Calculated properties

Calculations on the (110) surface of RhPd5 (P4/mmm) (7.7 Å film) with TASK (remark: doubtful) yield a near-Fermi-level density of states (DOS, window half-width ≈ 0.2 eV) of 1.879 states/eV per atom.
With HSE06, we obtain for the (100) surface of ZrCoCu2 (I4/mmm) (5.4 Å film) a near-Fermi-level density of states (DOS, window half-width ≈ 0.2 eV) of 0.307 states/eV per atom, an electron spin polarization in an energy window around E_F of -29.41 % and a maximum local spin moment of 1.920 μ_B.
With r2SCAN, we obtain for Ba2La4Sb3O2(101) surface (No. 139) (thickness t = 14.5 Å) a near-Fermi-level density of states (DOS, window half-width ≈ 0.2 eV) of 0.606 states/eV per atom.
With r²SCAN+rVV10, we obtain for ScAl2(10-10) surface (No. 194) (thickness t = 13.8 Å) a near-Fermi-level density of states (DOS, window half-width ≈ 0.2 eV) of 0.647 states/eV per atom.
Calculations on the (110) surface of WSb2S (C2/m) (15.6 Å film) with r²SCAN+SOC yield a near-Fermi-level density of states (DOS, window half-width ≈ 0.2 eV) of 0.253 states/eV per atom.
Calculations on the (110) surface of Pd3Te2 (Cmcm) (7.4 Å film) with HSE06 yield a near-Fermi-level density of states (DOS, window half-width ≈ 0.2 eV) of 0.302 states/eV per atom.
With HSE06, we obtain for a thin (101)-oriented layer of LaPd4In2 (ca. 9 Å thick, in the ordered crystal's own setting, outermost In sites occupied by Ga) a near-Fermi-level density of states (DOS, window half-width ≈ 0.2 eV) of 0.333 states/eV per atom.
With v2-sregTM, we obtain for Hf2RhZn(110) surface (No. 123) (thickness t = 11.6 Å) a near-Fermi-level density of states (DOS, window half-width ≈ 0.2 eV) of 0.840 states/eV per atom.